TlCr5Se8 (P-1), V substituting for Cr (site 1 of 3), 1 in 10 by DFT-PBEsol → net spin moment of the cell 29 μB, largest spin moment on one atom 2.908 μB
Ta2SnSe4 (Imm2, #44) by DFT-r2SCAN → volume 23.9 Å³/atom
Mo3Se2S2Te2 (Cm) by GLLB-SC → computed band gap 1.14 eV
Sr4Zn2AlSi5 (P-6m2, #187), substitutional silver on the zinc site, sublattice concentration 1/6 by DFT-r2SCAN (remark: doubtful: the cells may differ in a second way, such as a distortion that only some of them made, so their differences needn't come from the stated change) → density of states within about 0.4 eV of the Fermi level 0.354 states/eV per atom
InSn3Bi (P21/m) by DFT-PBEsol → bulk modulus 46 GPa
RuPd2NiGe2 (P42/nmc), (100) surface, 7.3 Å film by DFT-r2SCAN → mean distance to the nearest neighbour 2.424 Å, distance between the film's outermost nuclei 5.623 Å, shortest distance between two atoms 2.387 Å
PtPd3Te8 (P-3m1, #164), (10-10) slab, slab thickness = 7.0 Å by DFT-PBEsol → density of states within about 0.2 eV of the Fermi level 0.223 states/eV per atom
HfCoSi2 (Cmcm, #63), (1 0 0) slab, slab thickness = 9.3 Å by DFT-HSE06 → work function 4.57 eV